Calculated properties

formula  method  energy relative to the initial configuration [eV]
Si: silicon with 1 B added and 3 Si removed, in charge state −2, structure 1c87d4  Ours   (PBEsol)  -1.32